Computed values

## amorphous ZrO2, interstitial Co, mean over sites
HSE06 hybrid DFT results
remark: this method failed its lab check; a learned potential made the glass
transition level above valence band (+4/+2): 1.10 eV
transition level below conduction band (+4/+2): 4.11 eV

## CuNb₃O₈ [P2₁/c], copper self-interstitial
HSE06 hybrid DFT results
remark: further charges may be stable
transition level above valence band (+1/0): 1.39 eV
transition level below conduction band (+1/0): 0.38 eV

## HfO2 [Pca21], interstitial Cu
r2SCAN with HSE06 band edges results
remark: further charges may be stable
transition level above valence band (+3/+2): 0.75 eV

## rhombohedral perovskite LAO, complex of a nitrogen atom occupying an oxygen lattice site and a silicon atom occupying an aluminum lattice site
PBE0 results
transition level above valence band (+4/+1): 1.64 eV
transition level above valence band (+1/0): 2.11 eV

## diamond-cubic Ge [Fd-3m], vacancy of Ge next to a vacancy of Ge
HSE06 hybrid DFT results
transition level above valence band (0/-1): 0.12 eV
transition level below conduction band (0/-1): 0.63 eV
transition level above valence band (-1/-2): 0.30 eV
transition level below conduction band (-1/-2): 0.45 eV

## La₃SbO₃ [C2/m], vacant oxygen site, 4i site at (0.31, 0, 0.59)
DD-RSH-CAM results
transition level above valence band (+1/0): 0.68 eV
transition level below conduction band (+1/0): 0.73 eV
transition level above valence band (0/-1): 0.75 eV
transition level below conduction band (0/-1): 0.67 eV
transition level above valence band (-1/-2): 1.11 eV
transition level below conduction band (-1/-2): 0.31 eV